Compound & Space group & Case & Functional & Remark & Highest-frequency Γ mode without LO–TO splitting [1/cm] \\
\hline
F6TaTl & R-3m & - & r²SCAN & without LO-TO splitting & 687 \\
ZrCu4ZnAl2 & P4/mmm & - & GGA-PBEsol & without LO-TO splitting & 310 \\
AlAuHg2S4 & I-42m & in the unit cell of AgHg2AlS4 & r²SCAN & without LO-TO splitting & 412 \\
RuSi2Zr & R-3m & - & HSE & without LO-TO splitting & 389 \\
Co2Cu2NiPt & P4/mmm & - & EAM (force field) & without LO-TO splitting & 287 \\
Ca3I3P & Pmm2 & - & r²SCAN & without LO-TO splitting & 291 \\
At3Cd & C2 & - & DFT-LDA & without LO-TO splitting & 144 \\
CGaOY & R-3m & under uniaxial strain of -4.5% in the [1-100] direction & r²SCAN & without LO-TO splitting & 667 \\
CaMg2P2 & P-3m1 & - & GGA-PBEsol & without LO-TO splitting & 328 \\
IrRuSi2Sr & I-4m2 & - & PET-OMat-S (machine-learned potential) & without LO-TO splitting & 374 \\
MgNb2Ni3 & P4/mmm & (001) in-plane biaxial strain of +0.8% & HSEsol & without LO-TO splitting & 291 \\
As2Ga4NP & R3m & - & PET-OMat-S (machine-learned potential) & without LO-TO splitting & 543 \\
GeHgIn2Sr & I4mm & (110) in-plane biaxial strain of -1.6% & PET-MAD-S 1.6 (machine-learned potential) & without LO-TO splitting & 188 \\
AlC2W2 & Immm & - & r²SCAN & without LO-TO splitting & 701 \\
Cd2GaNaO4 & I-42m & in the unit cell of AgCd2GaO4 & GGA-PBEsol & without LO-TO splitting & 614 \\
BaCdGaPt2 & I-4m2 & - & r²SCAN & without LO-TO splitting & 162 \\
SSi & Cmc21 & - & r2SCAN+D3(BJ) & without LO-TO splitting & 600 \\
Ca2NaP2Rb & P4mm & - & PET-MAD-S 1.6 (machine-learned potential) & without LO-TO splitting & 268 \\
As2NiSrTi & I-4m2 & - & HSE & without LO-TO splitting & 318 \\
Al3AsSb2 & Imm2 & P = 6 GPa & r²SCAN & without LO-TO splitting & 386 \\
CuGa2LiSe4 & I-4 & +1.5% axial strain along [110] at fixed cross-section & GGA-PBEsol & without LO-TO splitting & 359 \\
BrI & P21/c & P = 2 GPa & r2SCAN+D3(BJ) & doubtful: it relaxed to a cell whose proportions differ from the given one's by over 8%; without LO-TO splitting & 229 \\
AsBiSe & C2/m & P = 1 GPa & DFT-LDA & without LO-TO splitting & 207 \\
InNaSTe & Cc & in the unit cell of NaGaSTe & GGA-PBEsol & without LO-TO splitting & 343 \\